## Ru (P6$_{3}$/mmc), randomly distributed substitutional Sn on Ru sites, 3.1 per 100 lattice sites
PBEsol results
d$_{min}$(Sn–Sn): 2.81 angstrom
smallest separation between any tin atom and its nearest ruthenium neighbour: 2.62 angstrom
d$_{min}$(Ru–Ru): 2.52 angstrom